Calculated properties

Measurements on NaAlO2 (R-3m) find a density of 3.61 g/cm³ (α-NaFeO2 type, high-pressure form, synthesised at 110 kbar and 900 C).
Task: estimate the r2SCAN meta-GGA result for alpha-NaAlO₂.
Answer: density 3.62 g/cm³, energy above competing phases 29 meV/atom and cohesive energy 5.37 eV/atom

Task: estimate the r²SCAN+U result for CuCoO2 in C2/m.
Answer: density 6.48 g/cm³ and energy above competing phases 47 meV/atom

Q: What does r2SCAN meta-GGA give for monoclinic Y₁₂Ta₂WTcO₂₈ in P2, No. 3?
A: The density is 6.17 g/cm³, the energy above competing phases is 13 meV/atom and the cohesive energy is 7.15 eV/atom.

Experiment gives Ce2O2S (P-3m1) a density of 5990 kg/m³.
Task: estimate the r²SCAN+rVV10 result for trigonal Ce₂O₂S in P3̄m1, No. 164.
Answer: density 6.08 g/cm³, energy above competing phases -109 meV/atom and cohesive energy 6.89 eV/atom

Q: What does r²SCAN+rVV10 give for trigonal PtSbSe₂S₂ in P3m1, No. 156?
A: The density is 6.63 g/cm³, the cohesive energy is 3.69 eV/atom and the states at Fermi level is 0.38 per eV per atom.

Q: What does DFT (PBEsol) give for Nb2MoCN2 in Amm2?
A: The density is 8.48 g/cm³, the energy above competing phases is 29 meV/atom and the states at Fermi level is 0.16 per eV per atom.

Task: estimate the DFT (PBEsol) result for CaHf8Zr12Nb6N27 in Fm-3m.
Answer: density 9.42 g/cm³, energy above competing phases 46 meV/atom and states at Fermi level 0.30 per eV per atom

In experiments on Na2O2 (P-62m), the density is 2.61 g/cm³.
Task: estimate the r²SCAN+rVV10 result for hexagonal Na₂O₂ in P6̄2m, No. 189.
Answer: density 2.71 g/cm³, energy above competing phases -76 meV/atom and cohesive energy 3.23 eV/atom

Experiment gives Zr3Al (Pm-3m) a density of 5.971 g/cm³ (X-ray density).
Q: What does r2SCAN meta-GGA give for cubic Zr₃Al in Pm3̄n, No. 223?
A: The density is 5.86 g/cm³, the energy above competing phases is 53 meV/atom, the cohesive energy is 5.42 eV/atom and the states at Fermi level is 0.92 per eV per atom.

Task: estimate the r2SCAN meta-GGA result for tetragonal CsRh₄GeSiAs in P4/nmm, No. 129.
Answer: density 7.25 g/cm³, energy above competing phases 29 meV/atom and states at Fermi level 0.51 per eV per atom

Q: What does r2SCAN meta-GGA give for trigonal Zn₂In₂N₃ in P3̄m1, No. 164?
A: The density is 6.21 g/cm³, the energy above competing phases is 55 meV/atom, the cohesive energy is 3.17 eV/atom and the states at Fermi level is 0.05 per eV per atom.

Q: What does r2SCAN meta-GGA give for orthorhombic PrSmPt in Pnma, No. 62?
A: The density is 9.92 g/cm³ and the states at Fermi level is 0.953 per eV per atom.

Q: What does r2SCAN meta-GGA give for monoclinic KMn₂Fe₈GaAs₄ in P2/m, No. 10?
A: The density is 6.40 g/cm³, the cohesive energy is 3.83 eV/atom and the states at Fermi level is 0.457 per eV per atom.

Task: estimate the r2SCAN meta-GGA result for tetragonal TaOsIr₂ in P4/mmm, No. 123.
Answer: density 21.17 g/cm³, energy above competing phases 0 meV/atom, cohesive energy 8.15 eV/atom and states at Fermi level 0.55 per eV per atom

Task: estimate the r2SCAN meta-GGA result for hexagonal Ti₄Nb₂CdB₁₀S₂ in P6̄m2, No. 187.
Answer: density 5.27 g/cm³, energy above competing phases 34 meV/atom, cohesive energy 6.31 eV/atom and states at Fermi level 0.19 per eV per atom

Task: estimate the r2SCAN meta-GGA result for tetragonal Mn₃FeCo₄Sb₂ in I4/mmm, No. 139.
Answer: density 7.93 g/cm³, energy above competing phases 18 meV/atom, cohesive energy 4.02 eV/atom and states at Fermi level 0.30 per eV per atom

Task: estimate the r²SCAN+U result for monoclinic Zn₁₅Ni₁₃Al₂O₃₀(OH)₂ in Cm, No. 8.
Answer: density 6.39 g/cm³ and energy above competing phases 99 meV/atom

Task: estimate the r2SCAN meta-GGA result for triclinic La₄Sc₄PS₁₀Cl in P1, No. 1.
Answer: density 4.03 g/cm³, energy above competing phases 54 meV/atom and cohesive energy 5.61 eV/atom

Q: What does r²SCAN+rVV10 give for tetragonal Cs₂Ca₆Au₂PbSb₃ in P4mm, No. 99?
A: The density is 5.24 g/cm³, the energy above competing phases is 86 meV/atom, the cohesive energy is 3.30 eV/atom and the states at Fermi level is 0.28 per eV per atom.

Q: What does r2SCAN meta-GGA give for monoclinic Nb₁₁ReB₁₂ in Pm, No. 6?
A: The density is 8.21 g/cm³, the energy above competing phases is 25 meV/atom, the cohesive energy is 7.13 eV/atom and the states at Fermi level is 0.28 per eV per atom.

Task: estimate the HSE06 hybrid DFT result for MgZn8GeF20 in Cm.
Answer: density 4.59 g/cm³

Task: estimate the r2SCAN meta-GGA result for triclinic K₆LiAl₃Ge₂O₁₂ in P1, No. 1.
Answer: density 3.12 g/cm³, energy above competing phases 24 meV/atom and cohesive energy 4.84 eV/atom

Q: What does r2SCAN meta-GGA give for trigonal KNbTeO₆ in P312, No. 149?
A: The density is 4.12 g/cm³, the energy above competing phases is 60 meV/atom and the cohesive energy is 4.93 eV/atom.

Task: estimate the r2SCAN meta-GGA result for RuInSi2P5 in P1.
Answer: density 4.44 g/cm³, energy above competing phases 145 meV/atom and cohesive energy 4.18 eV/atom

As measured, Rb2Si4O9 (amorphous) has a density of 2.862 g/cm³.
Q: What does r2SCAN meta-GGA give for Rb2Si4O9 in P63/m?
A: The density is 3.77 g/cm³, the energy above competing phases is 7 meV/atom and the cohesive energy is 5.88 eV/atom.

Task: estimate the r2SCAN meta-GGA result for tetragonal Ti₃Os₂Cd₂ in I4/mmm, No. 139.
Answer: density 10.62 g/cm³, energy above competing phases 62 meV/atom, cohesive energy 5.05 eV/atom and states at Fermi level 0.58 per eV per atom

Task: estimate the r²SCAN+rVV10 result for tetragonal V₄ZnSb₂ in I4/mcm, No. 140.
Answer: density 6.94 g/cm³, energy above competing phases 62 meV/atom, cohesive energy 4.05 eV/atom and states at Fermi level 0.07 per eV per atom

Task: estimate the r2SCAN meta-GGA result for Bi2Ti2O7 in Ima2.
Answer: density 7.25 g/cm³, energy above competing phases 18 meV/atom and cohesive energy 5.49 eV/atom

Measurements on PbO (litharge, P4/nmm) find a density of 9.334 g/cm³ (300 K, X-ray cell volume). Measurements on PbO (phase not stated) find a cohesive energy of 661.5 kJ/mol, or 3.428 eV per atom (298 K).
Q: What does r2SCAN meta-GGA give for tetragonal PbO in P4/ncc, No. 130?
A: The density is 7.33 g/cm³, the energy above competing phases is 22 meV/atom and the cohesive energy is 4.03 eV/atom.

Task: estimate the r2SCAN meta-GGA result for tetragonal Na₂Mg₂Zr₄Ru₃ in I4/mmm, No. 139.
Answer: density 5.32 g/cm³, energy above competing phases 79 meV/atom, cohesive energy 4.61 eV/atom and states at Fermi level 0.43 per eV per atom

Q: What does r2SCAN meta-GGA give for rhombohedral Zn₃Al₃O₈ in R3̄m, No. 166?
A: The density is 4.95 g/cm³, the energy above competing phases is 64 meV/atom, the cohesive energy is 5.17 eV/atom and the states at Fermi level is 0.14 per eV per atom.

Q: What does r²SCAN+rVV10 give for monoclinic KAg₂VO₄ in C2/c, No. 15?
A: The density is 4.97 g/cm³, the energy above competing phases is 36 meV/atom and the cohesive energy is 4.57 eV/atom.